DFT results

Compound  Space group  System  Theory  Minimum N-Ni distance [Å]  N offset from the closest perfect-lattice Ni position (a vacancy) [Å]
cubic Ni₃Si  Pm3̄m  nitrogen trapped by the nickel vacancy, N next to 5 Ni  r2SCAN  1.78  1.60